First-principles data

At the r2SCAN+U level, Fe4ZnF12 (No. 12) shows an elastic stiffness constant C44 of 35.2 GPa, an elastic stiffness constant C55 of 56.6 GPa, an elastic stiffness constant C66 of 28.8 GPa, an elastic stiffness constant C15 of -13.6 GPa, an elastic stiffness constant C25 of 3.0 GPa and an elastic stiffness constant C35 of -24.1 GPa.
At the r2SCAN meta-GGA level, Ni4Sc2YSi4 (No. 71) shows an elastic stiffness constant C11 of 253 GPa, an elastic stiffness constant C12 of 85.1 GPa, an elastic stiffness constant C13 of 91.7 GPa, an elastic stiffness constant C22 of 306 GPa, an elastic stiffness constant C23 of 54.9 GPa and an elastic stiffness constant C33 of 284 GPa.
According to r2SCAN meta-GGA, Ir2Sr3Ge4 (No. 12) has an elastic stiffness constant C11 of 88.9 GPa, an elastic stiffness constant C12 of 54.1 GPa, an elastic stiffness constant C13 of 35.8 GPa, an elastic stiffness constant C22 of 126 GPa, an elastic stiffness constant C23 of 28.5 GPa and an elastic stiffness constant C33 of 152 GPa.
According to r2SCAN meta-GGA, Pt3Pd4 (No. 12) has an elastic stiffness constant C11 of 320 GPa, an elastic stiffness constant C12 of 133 GPa, an elastic stiffness constant C13 of 193 GPa, an elastic stiffness constant C22 of 375 GPa, an elastic stiffness constant C23 of 116 GPa and an elastic stiffness constant C33 of 331 GPa.
According to r2SCAN+U+rVV10, C20H28MnNa2O26 (C2/m) has an elastic stiffness constant C11 of 18.9 GPa, an elastic stiffness constant C12 of 6.9 GPa, an elastic stiffness constant C13 of 12.2 GPa, an elastic stiffness constant C22 of 86.5 GPa, an elastic stiffness constant C23 of 16.1 GPa and an elastic stiffness constant C33 of 40.7 GPa.
At the r2SCAN meta-GGA level, Pd4Ca3P4 (No. 47) shows an elastic stiffness constant C11 of 132 GPa, an elastic stiffness constant C12 of 64.7 GPa, an elastic stiffness constant C13 of 60.7 GPa, an elastic stiffness constant C22 of 185 GPa, an elastic stiffness constant C23 of 94.7 GPa and an elastic stiffness constant C33 of 208 GPa.
According to r2SCAN meta-GGA, AlCaH5 (No. 14) has an elastic stiffness constant C44 of 18.7 GPa, an elastic stiffness constant C55 of 47.5 GPa, an elastic stiffness constant C66 of 18.5 GPa, an elastic stiffness constant C15 of -4.5 GPa, an elastic stiffness constant C25 of -4.4 GPa and an elastic stiffness constant C35 of -14.3 GPa.
According to r2SCAN+rVV10, C10H9Mo2N3O8 (No. 2) has an elastic stiffness constant C45 of -9.8 GPa, an elastic stiffness constant C46 of 1.8 GPa and an elastic stiffness constant C56 of -0.1 GPa.
According to r2SCAN meta-GGA, MnFe4Zn (P-3m1) has an elastic stiffness constant C11 of 218 GPa, an elastic stiffness constant C12 of 89.1 GPa, an elastic stiffness constant C13 of 57.6 GPa, an elastic stiffness constant C33 of 336 GPa, an elastic stiffness constant C44 of 51.6 GPa and an elastic stiffness constant C14 of -40.5 GPa.
According to r2SCAN meta-GGA, Mn4V3Ge (No. 47) has an elastic stiffness constant C44 of 51.1 GPa, an elastic stiffness constant C55 of 100 GPa and an elastic stiffness constant C66 of 95.2 GPa.
At the r2SCAN meta-GGA level, SnPd2Ca8 (No. 12) shows an elastic stiffness constant C44 of 14.6 GPa, an elastic stiffness constant C55 of 19.5 GPa, an elastic stiffness constant C66 of 0.8 GPa, an elastic stiffness constant C15 of -3.6 GPa, an elastic stiffness constant C25 of 2.1 GPa and an elastic stiffness constant C35 of 2.3 GPa.
According to r2SCAN meta-GGA, CuSeO4 (No. 11) has an elastic stiffness constant C11 of 142 GPa, an elastic stiffness constant C12 of 47.3 GPa, an elastic stiffness constant C13 of 54.6 GPa, an elastic stiffness constant C22 of 74.6 GPa, an elastic stiffness constant C23 of 40.9 GPa and an elastic stiffness constant C33 of 92.2 GPa.